{"compound": "AuGe2Se2", "space_group": "#12", "method": "r2SCAN+rVV10", "reflectivity at 450 nm [%]": 41, "reflectivity at 550 nm [%]": 41, "reflectivity at 633 nm [%]": 45, "reflectivity at 650 nm [%]": 45}
{"compound": "Zn7Rb4As7", "space_group": "#63", "method": "r2SCAN+rVV10", "reflectivity at 450 nm [%]": 33, "reflectivity at 550 nm [%]": 29, "reflectivity at 633 nm [%]": 28, "reflectivity at 650 nm [%]": 28}
{"compound": "Ni9CrZr2", "space_group": "#123", "method": "r²SCAN", "reflectivity at 450 nm [%]": 63, "reflectivity at 550 nm [%]": 63, "reflectivity at 633 nm [%]": 63, "reflectivity at 650 nm [%]": 63}
{"compound": "Pt3MgSi", "space_group": "#8", "method": "r²SCAN", "reflectivity at 450 nm [%]": 54, "reflectivity at 550 nm [%]": 57, "reflectivity at 633 nm [%]": 58, "reflectivity at 650 nm [%]": 59}
{"compound": "Ga2Cu2Ni3", "space_group": "#12", "method": "r²SCAN", "reflectivity at 450 nm [%]": 50, "reflectivity at 550 nm [%]": 58, "reflectivity at 633 nm [%]": 62, "reflectivity at 650 nm [%]": 63}
{"compound": "RuTaBaAs2", "space_group": "#119", "method": "r²SCAN", "reflectivity at 450 nm [%]": 41, "reflectivity at 550 nm [%]": 39, "reflectivity at 633 nm [%]": 35, "reflectivity at 650 nm [%]": 35}
{"compound": "Ti2RhPd", "space_group": "I4/mmm", "method": "r²SCAN", "reflectivity at 450 nm [%]": 48, "reflectivity at 550 nm [%]": 48, "reflectivity at 633 nm [%]": 55, "reflectivity at 650 nm [%]": 57}
{"compound": "Sn5AuSe4", "space_group": "#139", "method": "r2SCAN+rVV10", "reflectivity at 450 nm [%]": 61, "reflectivity at 550 nm [%]": 64, "reflectivity at 633 nm [%]": 61, "reflectivity at 650 nm [%]": 61}
{"compound": "NiPt", "space_group": "Pmmn", "method": "r²SCAN", "reflectivity at 450 nm [%]": 67, "reflectivity at 550 nm [%]": 71, "reflectivity at 633 nm [%]": 71, "reflectivity at 650 nm [%]": 71}
{"compound": "InZn3Sr3", "space_group": "#63", "method": "r²SCAN", "reflectivity at 450 nm [%]": 56, "reflectivity at 550 nm [%]": 61, "reflectivity at 633 nm [%]": 66, "reflectivity at 650 nm [%]": 66}
{"compound": "Ni5BaGe3", "space_group": "#63", "method": "r²SCAN", "reflectivity at 450 nm [%]": 49, "reflectivity at 550 nm [%]": 53, "reflectivity at 633 nm [%]": 59, "reflectivity at 650 nm [%]": 60}
{"compound": "Sr2Ge2Bi", "space_group": "#65", "method": "r2SCAN+rVV10", "reflectivity at 450 nm [%]": 45, "reflectivity at 550 nm [%]": 39, "reflectivity at 633 nm [%]": 36, "reflectivity at 650 nm [%]": 35}
{"compound": "cubic SRO", "method": "r²SCAN", "reflectivity at 450 nm [%]": 21, "reflectivity at 550 nm [%]": 12, "reflectivity at 633 nm [%]": 5, "reflectivity at 650 nm [%]": 4}
{"compound": "LaYGeSe", "space_group": "R3m", "method": "r2SCAN+rVV10", "reflectivity at 450 nm [%]": 33, "reflectivity at 550 nm [%]": 31, "reflectivity at 633 nm [%]": 34, "reflectivity at 650 nm [%]": 35}
{"compound": "BiLa4Se3", "space_group": "#47", "method": "r2SCAN+rVV10", "reflectivity at 450 nm [%]": 25, "reflectivity at 550 nm [%]": 24, "reflectivity at 633 nm [%]": 20, "reflectivity at 650 nm [%]": 19}
{"compound": "BaPtP", "space_group": "P21/c", "method": "r2SCAN+rVV10", "reflectivity at 450 nm [%]": 35, "reflectivity at 550 nm [%]": 40, "reflectivity at 633 nm [%]": 46, "reflectivity at 650 nm [%]": 46}